DFT results

According to HSE06, a Si dangling bond (backed by two Si and one Ge, a centre of the Pb family) with As in place of the Si near the interface of SiO2/Si0.75Ge0.25(001) strained to Si (0.9 Å deep in Si0.75Ge0.25, measured from interface 1) (remark: one site in one model; shallow levels aren't counted) has an equilibrium defect charge state across the full band gap of Si0.75Ge0.25 of 0.00 e.